Computed values

Within rev-vdW-DF2, Si2H6 adsorbed on the Ir(111) surface with 1.9 preadsorbed acetylacetonate ligands per nm² (1.61 nm² cell, acac: acetylacetonate) (remark: an adsorbed state may be short-lived; only a state on top of the layer, and a chemisorbed one may have been missed; it may split as it lands) is found to have a longest Si-H bond length within the adsorbate of 1.50 Å and a Si-Si bond length within the adsorbate of 2.35 Å. Within rev-vdW-DF2, SiH2N(CH3)2 adsorbate on Mo3Si(110), Si-terminated is found to have a longest Si-H bond length within the adsorbate of 1.69 Å. Si3H8 on the Si-terminated TiSi2(111) slab (Strukturbericht C54, initial Br adatom density 8.8 per nm²) (A = 1.36 nm²) was studied in rev-vdW-DF2 (remark: the surface itself rearranges; the layer rearranges into a lower form than its reference; it may split as it lands; the search may have missed a lower arrangement of the layer; may include a further rebuilding of the surface; the layer is metastable), where its longest Si-H bond length within the adsorbate equals 1.50 Å and its Si-Si bond length within the adsorbate equals 2.35 Å. Si2H6 on Si-terminated tetragonal MoSi2(112) at an initial Si adatom coverage of 16.9 × 10¹⁴ cm⁻² (A = 1.24 nm²) was studied in rev-vdW-DF2 (remark: the surface itself rearranges; the layer rearranges into a lower form than its reference; the layer has a lower arrangement that the search missed), where its longest Si-H bond length within the adsorbate equals 1.50 Å and its Si-Si bond length within the adsorbate equals 2.35 Å. SiH4 on Si/Ru(0001) at an Si precoverage of 11.8 atoms/nm² (A = 1.02 nm²) was studied in rev-vdW-DF2 (remark: an adsorbed state may be short-lived; the layer has a lower arrangement that the search missed), where its longest Si-H bond length within the adsorbate equals 1.50 Å. SiH3OC(CH3)(CHC(CH3)(O)) adsorbed on the silicon-terminated (011) surface of IrSi (indexed with b < a < c) was studied in rev-vdW-DF2 (remark: a lower, chelated state may have been missed), where its longest Si-H bond length within the adsorbate equals 1.53 Å. Within rev-vdW-DF2, SiH3OC(CH3)(CHC(CH3)(O)) on the (111) surface of platinum (remark: a lower, chelated state may have been missed) is found to have a longest Si-H bond length within the adsorbate of 1.55 Å. adsorbed SiH2N(C(CH3)(NCH3))(CH3) on the (111) surface of nickel was studied in rev-vdW-DF2, where its longest Si-H bond length within the adsorbate equals 1.69 Å. the Si-terminated TiSi(210) slab with SiH3N(CH3)2 adsorbed (bulk axes b < c < a) was studied in rev-vdW-DF2, where its longest Si-H bond length within the adsorbate equals 1.67 Å.